Computed values

At the HSE06 ΔSCF on r²SCAN+rVV10 geometries level, an N atom (in H3N2; bonded to H and N, and to In of the surface) of the adsorbed product of the step N2H4 → NHNH2* + H* (N2H4 dissociates at a bond to H) on clean (110)-oriented InP surface (0.68 nm⁻² coverage) (remark: not checked against measurements; the product may have lower forms) shows a N 1s binding energy minus that of N bonded to 2 H and N in gaseous N<sub>2</sub>H<sub>4</sub> of -3.35 eV.
At the r²SCAN with HSE06 band edges level, the Pd<sub>Al</sub> defect in AlAs<sub>8</sub>Ga<sub>7</sub> (F-43m) (alloy with an ordered atomic arrangement) (remark: a further charge may be stable) shows a most positive thermodynamically stable charge state of 0.00 e.
At the r²SCAN ΔSCF level, a Zn atom (with a share of the trapped electrons; neighbours O at 2.01 and 2.04 Å; H at 1.77 Å; nearest metal Ga at 2.41 Å; 1.25 Å from the defect) at an O vacancy with one H 2.3 Å away (charge -1; as H on metal; the missing O was bonded to 1 Ga and 3 Zn; the metals nearest to the vacant site are Zn at 1.3 Å, Ga at 1.5 Å, Zn at 2.0 Å, Zn at 2.4 Å and Zn at 3.5 Å) in amorphous GaZnO_x (Ga/Zn = 1/5) (remark: not checked against measurements; a learned potential made the glass; metals trap two of the electrons, and in HSE06 such forms are almost never as stable as charge +1; without the cell's charged background, about 0.2 eV higher per unit of positive charge) shows a ΔBE(Zn 2p) relative to the Zn mean in the defect-free film of 0.24 eV.
At the ωB97X-D3(BJ) level, the gas-phase abstraction Sc(Me-amd)3 + H → Sc(CH3NC(CH3)NCH2)(Me-amd)2 + H2 (Me-amd: N,N'-dimethylacetamidinate) shows a ΔS‡(298 K, 1 bar) relative to separated reactants on the doublet surface of -93.7 J/(mol K) and a vibrational zero-point component of Δ‡H on the doublet PES referenced to the separated reactants of -5.1 kJ mol⁻¹.
At the r²SCAN level, the recoil ejection of H from the surface of clean Ge(100)-p(2×2) (buckled dimers) + 4.7 HF/nm² (H recoil perpendicular to and away from the surface, site 0.16 Å below the outermost atom, 1 H–Ge surface bond, cell area 1.28 nm², 0 K) (remark: this method missed its lab check on differences between elements' cohesive energies) shows an unrelaxed removal energy of neutral H (all atoms fixed) of 3.28 eV.
According to r²SCAN, the (F<sub>O</sub> + Va<sub>Ga</sub>) complex in β-gallium sesquioxide (Ga site: 4-fold O coordination, mean distance 1.84 Å, O site: 3-fold Ga coordination, mean distance 1.91 Å, net moment 3 μB (q = +1) and 2 μB (q = 0), metastable geometry for q = 0) (remark: the spin is unsure; such energies were too low in their lab check) has an E<sub>em</sub>^vert (e⁻ capture, initial q = +1) of 1.74 eV.
According to PBEsol ΔSCF on r²SCAN+rVV10 geometries, a C atom (bonded to 3 F and C; one of 2 alike) of intact adsorbed hexafluoroacetylacetone (enol) on bare bixbyite In2O3(111) (coverage 0.56 per nm²) (remark: its lab check passed, but had no case like this) has a C 1s binding energy (referenced to the vacuum level of the adsorbate-free surface, calibrated to one measured line) of 296.79 eV.
According to r²SCAN on r²SCAN+rVV10 geometries, a C atom (bonded to 3 H and C; one of 3 alike) of intact adsorbed AlEt3 on bare anatase TiO2(101) (coverage 0.86 per nm²) (remark: at best metastable, as a reacted form is lower) has a Bader effective charge of carbon in the ground state of -0.01 e, an atoms-in-molecules (AIM) charge on C with the core vacancy present and its charge counted of -1.07 e, an increase in the adsorbate's Bader electron population with the core hole (an overestimate of the charge transfer) of 0.11 and a peak-to-peak variation of the initial-state carbon 1s shift among like atoms of 0.09 eV.
According to r²SCAN+rVV10, a C atom (bonded to N and 3 C; C-N 1.50 Å, C-C 1.52 to 1.53 Å) of intact adsorbed Mo(NtBu)2(NMe2)2 on bare Ru(0001) (coverage 0.63 per nm²) (remark: partly dissociated, with a bond stretched by over 18%) has a vertical position with respect to the top non-H surface atom prior to adsorption of 3.0 angstrom.
At the r²SCAN level, the Er<sub>Zr</sub> defect in hafnium zirconate (P2<sub>1</sub>) (alloy with an ordered atomic arrangement) shows a r<sub>min</sub>(Er–O), charge state q = 0 of 2.14 angstrom and a displacement of Er from the lattice site in charge state 0 of 0.03 angstrom.
At the r²SCAN-D4//ωB97X-D3(BJ) level, the gas-phase dissociative electron attachment e⁻ + LaCl2(OtBu) → LaCl2⁻ + OtBu (remark: not checked against measurements) shows a thermochemical onset at 0 K of 3.67 eV.
According to HSE06, Re on Mo's site in 2H-MoS2 (P63/mmc) (net spin 0 μB at charge +1 and 1 μB at charge 0) (remark: such energies were too low in their lab check) has an E<sub>em</sub>^vert (e⁻ capture, initial q = +1) of 0.23 eV, a vertical absorption energy for exciting an electron from the defect at charge 0 to the conduction band of 0.64 eV, a classical (Franck-Condon) emission energy for radiative hole capture at charge 0 of 0.70 eV and a vertical photoionization energy for hole emission from charge state +1 of 1.11 eV.
At the LC-ωPBE-D3(BJ)/SMD//B3LYP-D4 with no outer waters level, the reaction [Pt(OH)<sub>4</sub>(H<sub>2</sub>O)<sub>2</sub>] + CH<sub>3</sub>N<sub>5</sub> ⇌ [Pt(CH<sub>3</sub>N<sub>5</sub>)(OH)<sub>4</sub>(H<sub>2</sub>O)] + H<sub>2</sub>O in aqueous solution (ligand, in any protonation state: 5-aminotetrazolate) (remark: not checked against measurements, and ωB97M-V/SMD's mean absolute error on binding constants is 9.3 log units) shows a log10(K<sub>eq</sub>) at T = 25 °C of 9.6.
At the HSE06-D3(BJ) on r²SCAN+rVV10 geometries level, parallel bilayer GaS sliding from the AbbA BccB to the AbbA CaaC configuration (-4% in-plane biaxial strain, sites labeled bottom to top, uppercase for anions and lowercase for cations) (remark: not checked against measurements) shows a change in electrostatic potential difference across the slab (vacuum above minus vacuum below) of 20.5 mV and a half the magnitude of the change in 2D out-of-plane polarization on switching of 0.091 pC/m.
According to r²SCAN, HfO<sub>2</sub>:Tm (Pca2₁, 12.5% cation-site substitution, 3.12% of O sites vacant for charge balance) (stress-free, one SQS (Hf<sub>28</sub>Tm<sub>4</sub>O<sub>62</sub>), homogeneous switching, polar layers become spacers and spacers become polar) (remark: the same calculation in r2SCAN+rVV10 missed its lab check; real films switch at far lower fields) has an intrinsic coercive field for forward switching, from the steepest slope of the energy path of 10.1 MV/cm and an intrinsic coercive field from the maximum slope of the switching path, backward of 4.6 MV/cm.
At the r²SCAN level, a Ga atom (bonded to 4 O; 2.29 Å from the defect) at interstitial H (charge -1; as H on metal; nearest metals Ga at 1.6 Å, Ga at 2.3 Å, Ga at 2.6 Å, Ga at 3.0 Å and Ga at 3.2 Å) in amorphous GaZnO_x (Ga/Zn = 5/1) (remark: not checked against measurements; a learned potential made the glass; usually not the lowest form at this charge; without the cell's charged background, about 0.2 eV higher per unit of positive charge; with the core hole its sign may differ) shows a Ga 1s XPS binding energy shift (initial-state approximation) referenced to the mean of all Ga sites in the defect-free film of -0.24 eV and an initial-state contribution to the Ga 1s binding energy shift, referenced to the same atom with no defect present of -0.09 eV.
According to PBEsol, single-layer SnS-type Sn<sub>2</sub>SeTe with upper Sn/Se and lower Sn/Te atoms (zero polar displacement, variable-cell relaxed) (remark: not checked against measurements) has an energy difference ΔE relative to the polar phase of 9.53 meV per 4-atom cell.
At the DLPNO-CCSD(T)/CBS//B3LYP-D4 plus ωB97M-V/SMD solvation level, Si-O bond breaking by OH⁻(aq) in SiO<sub>2</sub> modeled as a SiF<sub>3</sub>-OSi(OH)<sub>3</sub> cluster (1 further explicit water, etchant at 1 mol/L, a second alternative to the lowest path found, associative path) (remark: this method missed its lab check; with so few waters the barrier may be far off) shows an effective activation Gibbs energy at 25 °C (maximum rise above the lowest preceding minimum, reactants included) of 102.5 kJ mol⁻¹.
At the ωB97M-V/SMD//B3LYP-D4 with no outer waters level, the aqueous species Cu(C<sub>2</sub>H<sub>2</sub>N<sub>3</sub>)(C<sub>2</sub>H<sub>3</sub>N<sub>3</sub>)(H<sub>2</sub>O)<sub>3</sub>⁺ (square pyramidal, doublet, ligand bound by 2 ring N, protonated at ring N; ligand, in any protonation state: 1,2,4-triazole) shows a HOMO energy of -9.639 eV, an ε<sub>LUMO</sub> (orbital may be diffuse) of -0.642 eV, a continuum solvation energy of -350.3 kJ mol⁻¹ and a μ (center-of-mass origin) of 16.66 D.
At the r²SCAN on HSE06 geometries level, Mg on Al's site next to Y on Al's site in wurtzite AlN (P63mc) (charge 0, spin 1/2, about Cs symmetry, nucleus: Al with 4 N at 1.87 to 1.90 Å, 4.52 Å from the atom with the most spin, mean of 2 alike) (remark: the isotropic part lacks core polarization) shows an isotropic component of the aluminum-27 hyperfine interaction of 0.97 MHz and an axial part b of the aluminum-27 hyperfine interaction (A∥ = A<sub>iso</sub> + 2b) of 1.36 MHz.
According to r²SCAN, the (C<sub>O</sub> + Ca<sub>Al</sub>) complex in alpha-aluminum(III) oxide (lowest-energy configuration for each charge state) (remark: not checked against measurements) has a ΔV<sub>rel</sub> (q = +1, E<sub>F</sub> = E<sub>V</sub>) of 18.6 Å3, a ΔV<sub>rel</sub> (q = +1, E<sub>F</sub> = E<sub>C</sub>) of 26.6 Å3, a biaxial strain coefficient of the formation energy ((001) plane, tensile strain positive) in charge state +1, Fermi energy at the valence-band maximum of -265 meV/%, a minimum ∂E<sub>form</sub>/∂ε over orientations, uniaxial tension along [100] with lateral relaxation, charge state +1, Fermi level at E<sub>v</sub> of -126 meV/% and an upper limit over orientations of the formation energy vs. tensile strain slope, uniaxial stress along [100], charge +1, Fermi energy at the valence band edge of -76 meV/%.
According to RPBE//rev-vdW-DF2, the reaction Si3H8* + Br* → SiH3SiH2SiH2* + HBr* on Si-terminated tetragonal MoSi2(112) precovered with 6.5 Br per nm² (1.24 nm² cell) (remark: the layer has a lower arrangement that the search missed; the barrier may be too high, as the path starts above the reactants' lowest state; the surface itself rearranges; the layer rearranges into a higher form than its reference, and a lower one may exist) has a ΔΔE_TS (covered − clean, each vs. gas phase) of 2.54 eV.
At the r²SCAN level, an O atom (neighbours In at 2.03 Å (which has 6 O), In at 2.03 Å (6 O), In at 2.10 Å (6 O); 3.63 Å from the defect) at an O vacancy holding one H (charge -1; as H on metal; the missing O was bonded to 3 In; nearest metals In at 1.8 Å, In at 2.1 Å, In at 2.4 Å, In at 3.4 Å and In at 3.6 Å) in amorphous In-Zn oxide (In:Zn = 5:1) (remark: such values missed their lab check; a learned potential made the glass; it may ionize in a larger cell; metals trap two of the electrons, and in HSE06 such forms are almost never as stable as charge +1) shows a ¹⁷O C_Q of 4.08 MHz and a η<sub>Q</sub> of 0.14.
At the RPBE//rev-vdW-DF2 level, the reaction Rh(acac)2* → Rh(CH3C(O)CHC(CH2)O)(acac)* + H* on Rh(100) (acac: acetylacetonate) shows an activation energy from the adsorbed reactant of 0.24 eV.